First-principles data

Compound  Symmetry  Case  Functional  DOS within ~0.4 eV of E_F [states/eV per atom]
AlGa4Ag3Ca2  P-4m2  neutral missing Ca atom, supercell of 30 atoms  HSE06 hybrid DFT  0.390
Sc2RuBi  P4/mmm  -  r2SCAN meta-GGA  0.342
La5Mg4Sr  P4/mmm  Zr-for-La substitution (8-fold site), substituted fraction x = 1/20  r2SCAN+SOC  1.095
Zr5CoSb3  P63/mcm  Ta substituting for Zr (17-fold site), 1 in 20  TM  0.685
PdPt2Y  P4/mmm  neutral Pd interstitial, supercell of 32 atoms  v2-sregTM  0.540
Nb2ZrHfN4  P-6m2  neutral missing N atom (next to 3 Nb and 3 Zr), supercell of 32 atoms  GGA-PBEsol  0.378
RuPt4Cu2Al  P4/mmm  neutral Cu vacancy (next to 4 Al and 8 Pt), 32-atom cell  GGA-PBEsol  0.939
NiCoMo2Si2  R3m  -  r2SCAN meta-GGA  0.992
RuRh2NiAl4  Amm2  Li substituting for Ni, 1 in 4  GGA-PBEsol  0.333
Ti4NbAl11  P4mm  Ta substituting for Nb, 1 in 4  GGA-PBEsol  0.435
Ni5GeSi  P4/mmm  In-for-Ge substitution, substituted fraction x = 1/4  r2SCAN+SOC  0.593
L12 Co3Ta  Pm-3m  Li-for-Co substitution, substituted fraction x = 1/24  HSE06 hybrid DFT  0.317